DFT results

Zr3Nb3C (space group Fd-3m) | r2SCAN meta-GGA | ρ: 7.34 g/cm^3 | energy relative to competing phases: 102 meV atom⁻¹ | cohesive energy: 6.50 eV atom⁻¹ | electronic density of states at the Fermi level N(EF): 1.30 per eV per atom